{"formula": "Ga2Se2Te", "sg": "R3m, #160", "case": "at the lattice parameters of Sb2Se2Te", "xc": "rVV10", "density of states within about 0.2 eV of the Fermi level [states/eV per atom]": 0.507}